Formula, Symmetry, Method, Average volume per atom [A^3/atom]
tetragonal Cu1 Pd2 W1, P4/mmm, DFT-r2SCAN, 14.2
Ti13O22, P-1, r2SCAN+U, 11.9